Calculated properties

RbIBr₃ in Pmmn by r²SCAN+rVV10 → mean Bader basin volume (Rb) 30.0 Å³, mean Bader basin volume (I) 32.9 Å³, mean Bader basin volume (Br) 38.7 Å³
Sc2Ru5ZnB2 in P4/mbm by r2SCAN meta-GGA → mean Bader basin volume (Sc) 9.7 Å³, mean Bader basin volume (Ru) 16.8 Å³, mean Bader basin volume (Zn) 11.8 Å³, mean Bader basin volume (B) 7.7 Å³